Simulation summary

1. ScNi6Cu6 (Immm): r²SCAN nearest neighbours (Ni–Ni) 2.32 Å, nearest neighbours (Ni–Cu) 2.37 Å, nearest neighbours (Cu–Cu) 2.40 Å, nearest neighbours (Sc–Cu) 2.85 Å